Calculated properties

We ran r2SCAN on HSE06 geometries on technetium substituting for gallium in alpha-gallium(III) nitride (charge +1, spin 1/2, about Cs symmetry, nucleus: Ga with 4 N at 1.92 to 2.01 Å, 3.12 Å from the atom with the most spin) (remark: the isotropic part lacks core polarization; in a test radical the isotropic part was over 25% off the all-electron value) and found that its Fermi contact term for ⁶⁹Ga is 99.1 MHz and its b(⁶⁹Ga) (axial hf term, A∥ = a + 2b) is 6.81 MHz.